Computed values

compound  symmetry  functional  superconducting energy gap [meV]  London magnetic penetration depth [nm]  ξ [nm]  renormalized Sommerfeld coefficient γ_0(1 + λ_ep) [mJ/(K² mol of formula units)]  N_↑(E_F) + N_↓(E_F) [per eV per atom]  ω_p [eV]
MgAg4Zn4  I4/mmm  DFT (r2SCAN)  0.018  27  11000  7.3  0.25  8.5